Calculated properties

MgBaC2N4 in R-3m, no. 166 / r2SCAN / conduction-band effective mass 0.74 m_e
corundum-type In2O3 in R-3c, no. 167, strained +2.25% in shear between [1-100] and [11-20] / HSE06 / conduction-band effective mass 0.21 m_e; vs measured: unstrained In2O3 (Ia-3): electron mass = 0.3 m_e (density-of-states)
Ag2ZnSiS2Se2 in C2 / PBEsol / conduction-band effective mass 0.14 m_e
Cs4TaNb3N8 (cesium tantalum niobium nitride) in P-4, no. 81 / TASK / conduction-band effective mass 0.42 m_e
C2H6Cd in P21/c / mTASK / conduction-band effective mass 0.76 m_e
Ag2SiSeTe2 in Cmc21, no. 36, ε_biax = -1.6% in the (100) plane / PBEsol / conduction-band effective mass 0.08 m_e
Pb2HgZn2Se5 in R3m / AK13 / conduction-band effective mass 0.90 m_e
Cd4S2SeTe in C2, no. 5 / PBEsol / conduction-band effective mass 0.07 m_e